DFT results

parallel bilayer of GaSe with its upper layer shifted 1/6 of the cell's long diagonal from AbbA AbbA stacking, sites lettered from the bottom, anions in capitals, AbbA BccB is at 1/3
functional: r²SCAN+rVV10
remark: not checked against measurements
ΔE vs. AbbA BccB stacking: 41.62 meV per unit cell
perpendicular distance between facing atomic planes of neighbouring layers: 3.684 Å
potential step ΔV (upper minus lower vacuum): -2.6 mV

parallel bilayer of InSe in AbbA AbbA stacking, with +2% biaxial strain applied, stacking notation starts at the bottom, capitals mark anions
functional: optB86b-vdW
remark: not checked against measurements; sensitive to the choice of valence shells
ΔE vs. AbbA BccB stacking: 103.71 meV per unit cell
perpendicular distance between facing atomic planes of neighbouring layers: 3.775 Å

parallel bilayer of GaSe-type AlTe on InSe in AbbA CaaC stacking, atomic planes listed from the bottom, A/B/C for anions, layers strained to share one in-plane unit cell
functional: DFT (LDA)
remark: not checked against measurements
ΔE vs. AbbA BccB stacking: 2.05 meV per unit cell
perpendicular distance between facing atomic planes of neighbouring layers: 3.090 Å
potential step ΔV (upper minus lower vacuum): 195.3 mV
interlayer shear phonon frequency with the layers treated as rigid: 14.3 cm^-1
LB mode frequency (rigid-layer approximation): 24.9 cm^-1